Simulation summary

H-terminated Si0.5Ge0.5(100)-(2×1) (one H per dimer atom), reaction Ge-H* + SiH3Me → Ge-SiH2Me* + H2 (SiH3Me = methylsilane), 1.22 nm² cell / r2SCAN+rVV10 (remark: one random arrangement of the alloy) / newly formed Si-Ge bond length in the product: 2.38 Å